Ta3Se2 (I4/mmm) | r2SCAN+rVV10, from the optical spectrum | plasma energy of the free electrons: 4.37 eV
YWMoO6 (P312) | PBEsol, on the structure from r2SCAN | electronic permittivity in PBEsol: 11.18
CaSrN (R3m), spin-orbit: if heavy | DFT (r2SCAN) | phonon-limited resistivity at 300 K along the best direction in r2SCAN, with any correction for spin-orbit coupling: 6.65 μΩ cm | ratio of the highest to the lowest resistivity by direction in r2SCAN, with any correction for spin-orbit coupling: 18.13 | phonon-limited resistivity at 77 K by Ziman's formula in r2SCAN, with any correction for spin-orbit coupling: 1.10 μΩ cm | rise of the phonon-limited resistivity with temperature at 300 K in r2SCAN, with any correction for spin-orbit coupling: 0.397 % per K | Drude lifetime of the electrons at 300 K in r2SCAN, with any correction for spin-orbit coupling: 68.4 fs | plasma energy in r2SCAN, with any correction for spin-orbit coupling: 2.72 eV
IrKO2 (P6_3/mmc), (0001) surface plane | DFT (r2SCAN) | work function: 2.0 eV
Co2KSb2 (I4/mmm) | DFT (r2SCAN) | shear modulus: 17 GPa | Young's modulus: 43 GPa
HgGa4P4Se (R3m) | strained cells' stresses (r2SCAN) | longitudinal modulus, as AMSET was given it: 138 GPa
Hf3Zr3N8 (Pmmn), (011) surface | DFT (r2SCAN) | surface energy: 1.9 J/m2
Nd3GeS2 (Immm) | DFT (r2SCAN) | bulk modulus: 78 GPa